Simulation summary

Compound; Case; Method; ΔE vs. the undeformed cell [meV/atom]; Half-trace of the in-plane stress tensor (compression negative) [GPa]
indium nitride (InN); ε_biax = -3.6% in the (11-20) plane; WC; 26.20; -7.100